DFT results

[r2SCAN+U] Sr10FeRu4O20 (I4/m): rms vibrational amplitude of strontium along a single axis at T = 298 K = 0.081 Å, rms vibrational amplitude of iron along a single axis at T = 298 K = 0.063 Å, rms vibrational amplitude of ruthenium along a single axis at T = 298 K = 0.053 Å, rms vibrational amplitude of oxygen along a single axis at T = 298 K = 0.095 Å